First-principles data

crystal, symmetry, case, functional, highest long-lived on-site d-electron moment in the paramagnetic (PM) phase [Bohr magnetons], largest instantaneous d-shell moment m_inst [Bohr magnetons], quasiparticle mass enhancement
Ni2AsSe2, -, sheet, PBEsol+DMFT, 0.064, 1.041, 1.165
CdHfPd2, Fm-3m, -, PBEsol+DMFT, 0.013, 0.726, 1.008
tetragonal Ni4Si, "I4/m, tetragonal", -, PBEsol+DMFT, 0.120, 0.998, 1.521
tetragonal HfZrNi2Ge4, "P4mm, tetragonal", -, PBEsol+DMFT, 0.094, 0.994, 1.174